First-principles data

crystal & symmetry & functional & mean distance from Hg to its 6 nearest neighbours [Å] & mean distance from Cd to its 6 nearest neighbours [Å] \\
\hline
Cd3HgSn4S4 & Cm & PBEsol & 2.996 & 2.966 \\